First-principles data

Crystal	Symmetry	Case	Theory	Remark	Result
x-Ca2SiO4	P21/c	p-type transport	r2SCAN + spin-orbit coupling	The holes are so heavy that they may hop rather than move in bands, which the calculation assumes	Seebeck coefficient α for a doping density of 1e+18/cm³ at 900 K 848 uV/K; Seebeck coefficient α for a doping density of 1e+19/cm³ at 900 K 649 uV/K; Seebeck coefficient α for a doping density of 1e+20/cm³ at 900 K 451 uV/K; Seebeck coefficient α for a doping density of 1e+21/cm³ at 900 K 252 uV/K
TlSmS2	R-3m	holes	r2SCAN + spin-orbit coupling	-	Seebeck coefficient α for a doping density of 1e+18/cm³ at 900 K 520 uV/K; Seebeck coefficient α for a doping density of 1e+19/cm³ at 900 K 324 uV/K; Seebeck coefficient α for a doping density of 1e+20/cm³ at 900 K 150 uV/K
BaZr(AsO4)2	C2/m	holes	r2SCAN + spin-orbit coupling	-	Seebeck coefficient α for a doping density of 1e+18/cm³ at 900 K 835 uV/K; Seebeck coefficient α for a doping density of 1e+19/cm³ at 900 K 637 uV/K; Seebeck coefficient α for a doping density of 1e+20/cm³ at 900 K 439 uV/K; Seebeck coefficient α for a doping density of 1e+21/cm³ at 900 K 242 uV/K
KH3PO3F	P21/c	p-type transport	HSE06 + spin-orbit coupling	The holes are so heavy that they may hop rather than move in bands, which the calculation assumes	Seebeck coefficient α for a doping density of 1e+18/cm³ at 900 K 794 uV/K; Seebeck coefficient α for a doping density of 1e+19/cm³ at 900 K 596 uV/K; Seebeck coefficient α for a doping density of 1e+20/cm³ at 900 K 397 uV/K; Seebeck coefficient α for a doping density of 1e+21/cm³ at 900 K 194 uV/K
Li2O	Pnma	electron carriers	r2SCAN + spin-orbit coupling	-	Seebeck coefficient α for a doping density of 1e+18/cm³ at 900 K -611 uV/K; Seebeck coefficient α for a doping density of 1e+19/cm³ at 900 K -413 uV/K; Seebeck coefficient α for a doping density of 1e+20/cm³ at 900 K -222 uV/K; Seebeck coefficient α for a doping density of 1e+21/cm³ at 900 K -75 uV/K
AgGaAl4S8	P-42m	electrons	r2SCAN + spin-orbit coupling	-	Seebeck coefficient α for a doping density of 1e+18/cm³ at 900 K -682 uV/K; Seebeck coefficient α for a doping density of 1e+19/cm³ at 900 K -485 uV/K; Seebeck coefficient α for a doping density of 1e+20/cm³ at 900 K -299 uV/K; Seebeck coefficient α for a doping density of 1e+21/cm³ at 900 K -149 uV/K
SrGeO3	P-1	electron carriers	r2SCAN + spin-orbit coupling	-	Seebeck coefficient α for a doping density of 1e+18/cm³ at 900 K -530 uV/K; Seebeck coefficient α for a doping density of 1e+19/cm³ at 900 K -333 uV/K; Seebeck coefficient α for a doping density of 1e+20/cm³ at 900 K -153 uV/K
LiAlTe2	I-42d	electron carriers	r2SCAN + spin-orbit coupling	-	Seebeck coefficient α for a doping density of 1e+18/cm³ at 900 K -669 uV/K; Seebeck coefficient α for a doping density of 1e+19/cm³ at 900 K -472 uV/K; Seebeck coefficient α for a doping density of 1e+20/cm³ at 900 K -285 uV/K; Seebeck coefficient α for a doping density of 1e+21/cm³ at 900 K -137 uV/K
Ba(ClO3)2·H2O	C2/c	electron carriers	HSE06 + spin-orbit coupling	-	Seebeck coefficient α for a doping density of 1e+18/cm³ at 900 K -798 uV/K; Seebeck coefficient α for a doping density of 1e+19/cm³ at 900 K -599 uV/K; Seebeck coefficient α for a doping density of 1e+20/cm³ at 900 K -401 uV/K; Seebeck coefficient α for a doping density of 1e+21/cm³ at 900 K -203 uV/K
SrC2O2N2	R3c	electron carriers	HSE06 + spin-orbit coupling	-	Seebeck coefficient α for a doping density of 1e+18/cm³ at 900 K -793 uV/K; Seebeck coefficient α for a doping density of 1e+19/cm³ at 900 K -594 uV/K; Seebeck coefficient α for a doping density of 1e+20/cm³ at 900 K -396 uV/K; Seebeck coefficient α for a doping density of 1e+21/cm³ at 900 K -198 uV/K
6H-perovskite Ba3MgSb2O9	-	p-type transport	HSE06 + spin-orbit coupling	-	Seebeck coefficient α for a doping density of 1e+18/cm³ at 900 K 836 uV/K; Seebeck coefficient α for a doping density of 1e+19/cm³ at 900 K 638 uV/K; Seebeck coefficient α for a doping density of 1e+20/cm³ at 900 K 441 uV/K; Seebeck coefficient α for a doping density of 1e+21/cm³ at 900 K 250 uV/K
GeO	Pca21	electron carriers	r2SCAN + spin-orbit coupling	-	Seebeck coefficient α for a doping density of 1e+18/cm³ at 900 K -783 uV/K; Seebeck coefficient α for a doping density of 1e+19/cm³ at 900 K -585 uV/K; Seebeck coefficient α for a doping density of 1e+20/cm³ at 900 K -388 uV/K; Seebeck coefficient α for a doping density of 1e+21/cm³ at 900 K -201 uV/K
Ba8SrB6N12	Pm-3m	electron carriers	HSE06 + spin-orbit coupling	-	Seebeck coefficient α for a doping density of 1e+18/cm³ at 900 K -607 uV/K; Seebeck coefficient α for a doping density of 1e+19/cm³ at 900 K -412 uV/K; Seebeck coefficient α for a doping density of 1e+20/cm³ at 900 K -241 uV/K; Seebeck coefficient α for a doping density of 1e+21/cm³ at 900 K -123 uV/K
tetragonal CaTiO3	-	electron carriers	HSE06 + spin-orbit coupling	-	Seebeck coefficient α for a doping density of 1e+18/cm³ at 900 K -769 uV/K; Seebeck coefficient α for a doping density of 1e+19/cm³ at 900 K -570 uV/K; Seebeck coefficient α for a doping density of 1e+20/cm³ at 900 K -373 uV/K; Seebeck coefficient α for a doping density of 1e+21/cm³ at 900 K -180 uV/K
Ti2Ru3As2	R3m	holes	HSE06 + spin-orbit coupling	-	Seebeck coefficient α for a doping density of 1e+18/cm³ at 900 K 473 uV/K; Seebeck coefficient α for a doping density of 1e+19/cm³ at 900 K 441 uV/K; Seebeck coefficient α for a doping density of 1e+20/cm³ at 900 K 255 uV/K; Seebeck coefficient α for a doping density of 1e+21/cm³ at 900 K 103 uV/K
MgSn(PO4)2	C2/m	p-type transport	HSE06 + spin-orbit coupling	-	Seebeck coefficient α for a doping density of 1e+18/cm³ at 900 K 790 uV/K; Seebeck coefficient α for a doping density of 1e+19/cm³ at 900 K 592 uV/K; Seebeck coefficient α for a doping density of 1e+20/cm³ at 900 K 393 uV/K; Seebeck coefficient α for a doping density of 1e+21/cm³ at 900 K 195 uV/K
SrTeO3·H2O	P21/c	electrons	HSE06 + spin-orbit coupling	-	Seebeck coefficient α for a doping density of 1e+18/cm³ at 900 K -729 uV/K; Seebeck coefficient α for a doping density of 1e+19/cm³ at 900 K -530 uV/K; Seebeck coefficient α for a doping density of 1e+20/cm³ at 900 K -333 uV/K; Seebeck coefficient α for a doping density of 1e+21/cm³ at 900 K -143 uV/K
AcOBr	P4/nmm	electron carriers	HSE06 + spin-orbit coupling	-	Seebeck coefficient α for a doping density of 1e+18/cm³ at 900 K -548 uV/K; Seebeck coefficient α for a doping density of 1e+19/cm³ at 900 K -351 uV/K; Seebeck coefficient α for a doping density of 1e+20/cm³ at 900 K -168 uV/K
cubic NaClO3	-	p-type transport	HSE06 + spin-orbit coupling	The holes are so heavy that they may hop rather than move in bands, which the calculation assumes	Seebeck coefficient α for a doping density of 1e+18/cm³ at 900 K 853 uV/K; Seebeck coefficient α for a doping density of 1e+19/cm³ at 900 K 654 uV/K; Seebeck coefficient α for a doping density of 1e+20/cm³ at 900 K 456 uV/K; Seebeck coefficient α for a doping density of 1e+21/cm³ at 900 K 255 uV/K
Ba2CuScO4	P4/mmm	p-type transport	HSE06 + spin-orbit coupling	-	Seebeck coefficient α for a doping density of 1e+18/cm³ at 900 K 855 uV/K; Seebeck coefficient α for a doping density of 1e+19/cm³ at 900 K 657 uV/K; Seebeck coefficient α for a doping density of 1e+20/cm³ at 900 K 459 uV/K; Seebeck coefficient α for a doping density of 1e+21/cm³ at 900 K 264 uV/K
NaLaMgTeO6	P21/m	holes	HSE06 + spin-orbit coupling	-	Seebeck coefficient α for a doping density of 1e+18/cm³ at 900 K 842 uV/K; Seebeck coefficient α for a doping density of 1e+19/cm³ at 900 K 644 uV/K; Seebeck coefficient α for a doping density of 1e+20/cm³ at 900 K 445 uV/K; Seebeck coefficient α for a doping density of 1e+21/cm³ at 900 K 249 uV/K
BiRuSe	P21/c	electron carriers	r2SCAN + spin-orbit coupling	The undoped crystal's own electrons and holes change the coefficient by 10 μV/K or more up to 10¹⁹ per cm³ at 600 K and up to 10²⁰ at 900 K, and the second set's often at heavier doping and lower temperature too. Those values hang on the gap, and on giving electrons and holes the same relaxation time. r2SCAN usually makes a gap too narrow. HSE06 gives these bands a gap of 0.80 eV	Seebeck coefficient α for a doping density of 1e+18/cm³ at 900 K -152 uV/K; Seebeck coefficient α for a doping density of 1e+19/cm³ at 900 K -207 uV/K; Seebeck coefficient α for a doping density of 1e+20/cm³ at 900 K -272 uV/K; Seebeck coefficient α for a doping density of 1e+21/cm³ at 900 K -117 uV/K
hexagonal CaAl2O4	-	electron carriers	HSE06 + spin-orbit coupling	-	Seebeck coefficient α for a doping density of 1e+18/cm³ at 900 K -531 uV/K; Seebeck coefficient α for a doping density of 1e+19/cm³ at 900 K -334 uV/K; Seebeck coefficient α for a doping density of 1e+20/cm³ at 900 K -153 uV/K
BaS3	P21212	electrons	HSE06 + spin-orbit coupling	-	Seebeck coefficient α for a doping density of 1e+18/cm³ at 900 K -588 uV/K; Seebeck coefficient α for a doping density of 1e+19/cm³ at 900 K -391 uV/K; Seebeck coefficient α for a doping density of 1e+20/cm³ at 900 K -205 uV/K; Seebeck coefficient α for a doping density of 1e+21/cm³ at 900 K -87 uV/K